Calculated properties

formula	symmetry	case	theory	remark	result
tetragonal MgInAlS4 (magnesium indium aluminum sulfide)	I-4	n-type carriers	r2SCAN with spin–orbit coupling	-	S (300 K, doping 1e+18 cm⁻³) -349 μV K⁻¹; S (300 K, doping 1e+19 cm⁻³) -165 μV K⁻¹; S (300 K, doping 1e+20 cm⁻³) -47 μV K⁻¹
DyP	Fm-3m	electrons	r2SCAN with spin–orbit coupling	The undoped crystal's own electrons and holes change the coefficient by 10 μV/K or more up to 10²⁰ per cm³ at 300 K, up to 10²⁰ at 600 K and up to 10²¹ at 900 K, and the second set's often at heavier doping and lower temperature too. Those values hang on the overlap, and on giving electrons and holes the same relaxation time. r2SCAN can close a real gap. In the DFT code and without spin-orbit coupling, HSE06 gives these bands no gap	S (300 K, doping 1e+18 cm⁻³) -4 μV K⁻¹; S (300 K, doping 1e+19 cm⁻³) -4 μV K⁻¹; S (300 K, doping 1e+20 cm⁻³) -6 μV K⁻¹; S (300 K, doping 1e+21 cm⁻³) -14 μV K⁻¹
BaMgAs2	Fmm2	electrons	HSE06 with spin–orbit coupling	-	S (300 K, doping 1e+18 cm⁻³) -180 μV K⁻¹; S (300 K, doping 1e+19 cm⁻³) -142 μV K⁻¹; S (300 K, doping 1e+20 cm⁻³) -38 μV K⁻¹
tetragonal Cu2WTe4 (copper tungsten telluride)	I-42m	p-type carriers	r2SCAN with spin–orbit coupling	The undoped crystal's own electrons and holes change the coefficient by 10 μV/K or more up to 10¹⁸ per cm³ at 600 K and up to 10¹⁹ at 900 K, and the second set's often at heavier doping and lower temperature too. Those values hang on the gap, and on giving electrons and holes the same relaxation time. r2SCAN usually makes a gap too narrow. HSE06 gives these bands a gap of 0.95 eV	S (300 K, doping 1e+18 cm⁻³) 484 μV K⁻¹; S (300 K, doping 1e+19 cm⁻³) 292 μV K⁻¹; S (300 K, doping 1e+20 cm⁻³) 131 μV K⁻¹; S (300 K, doping 1e+21 cm⁻³) 39 μV K⁻¹
monoclinic MgIn2Te2Se2	C2	p-type carriers	HSE06 with spin–orbit coupling	-	S (300 K, doping 1e+18 cm⁻³) 431 μV K⁻¹; S (300 K, doping 1e+19 cm⁻³) 244 μV K⁻¹; S (300 K, doping 1e+20 cm⁻³) 107 μV K⁻¹; S (300 K, doping 1e+21 cm⁻³) 61 μV K⁻¹
rhombohedral RbNdO2 (rubidium neodymium oxide)	R-3m	n-type carriers	HSE06	-	S (300 K, doping 1e+18 cm⁻³) -531 μV K⁻¹; S (300 K, doping 1e+19 cm⁻³) -334 μV K⁻¹; S (300 K, doping 1e+20 cm⁻³) -152 μV K⁻¹; S (300 K, doping 1e+21 cm⁻³) -41 μV K⁻¹
rhombohedral Sr3ScRhO6 (strontium scandium rhodium oxide)	R-3c	p-type carriers	r2SCAN with spin–orbit coupling	-	S (300 K, doping 1e+18 cm⁻³) 678 μV K⁻¹; S (300 K, doping 1e+19 cm⁻³) 481 μV K⁻¹; S (300 K, doping 1e+20 cm⁻³) 291 μV K⁻¹; S (300 K, doping 1e+21 cm⁻³) 134 μV K⁻¹
rhombohedral Ca3MoO6 (calcium molybdenum oxide)	R-3	n-type carriers	HSE06 with spin–orbit coupling	-	S (300 K, doping 1e+18 cm⁻³) -680 μV K⁻¹; S (300 K, doping 1e+19 cm⁻³) -482 μV K⁻¹; S (300 K, doping 1e+20 cm⁻³) -286 μV K⁻¹; S (300 K, doping 1e+21 cm⁻³) -105 μV K⁻¹